r2SCAN meta-GGA predicts that an O atom (bonded to 2 In, 1 Ga and 1 Zn at 1.88 to 2.20 Å) in a-In–Ga–Zn–O with cation ratio In:Ga:Zn = 4:1:1 (sample 7, generated by quenching, no defect introduced) (remark: such values missed their lab check; a learned potential made the glass) has a C_Q(¹⁷O) of -1.91 MHz and an electric field gradient asymmetry parameter of 0.29. r2SCAN meta-GGA predicts that Co substituting for Ni at the Σ3 (111)[1-10] symmetric tilt grain boundary in CsCl-type NiAl (1.76 solute atoms per nm²) has a shortest Co–Al interatomic distance of 2.48 Å, a shortest Co–Ni interatomic distance of 2.75 Å, a cobalt solute charge by Bader partitioning of -1.68 e and a dilation normal to the GB plane relative to the clean GB of 0.00 Å.